DFT (r2SCAN) gives AgHfGe2O7 (C2) a nearest-neighbour Ge–O distance of 1.72 Å, a nearest-neighbour Hf–O distance of 1.99 Å and a nearest-neighbour Ag–O distance of 2.20 Å. DFT (r2SCAN) gives Ge6Ru7Zr4 (Im-3m) a nearest-neighbour Ru–Ge distance of 2.52 Å and a nearest-neighbour Zr–Ru distance of 2.88 Å. r²SCAN+rVV10 predicts that AgCl8K2Sn (P-1) has a nearest-neighbour Ag–Cl distance of 2.37 Å, a nearest-neighbour Sn–Cl distance of 2.43 Å and a nearest-neighbour K–Cl distance of 3.01 Å. DFT (r2SCAN) predicts that YScRu (P-62m) has a real dielectric function ε1(633 nm) of 4.4 and an absorptive part ε2 of the complex permittivity for 633 nm light of 25. DFT (r2SCAN) predicts that MgTa3Ru4 (I4/mmm) has a Ta 5d projected DOS at the Fermi level (states/eV per Ta atom) of 0.45 and a Ru 4d projected DOS at the Fermi level (states/eV per Ru atom) of 0.49. r²SCAN+U gives BaO6VW (C2) a cell volume per atom of 14.7 Å3/atom. DFT (r2SCAN) gives MoTa6 (C2/m) a maximum ρλ over the transport axes of 9.83 ×10⁻¹⁶ Ω m². DFT (r2SCAN) predicts that Zr5Ru4Rh (P4/mmm) has an absorption cross section per unit volume of a small sphere in water from 400 to 700 nm of 11 μm²/μm³ and an absorption cross section per unit volume of a small sphere in water from 700 to 1350 nm of 5.2 μm²/μm³.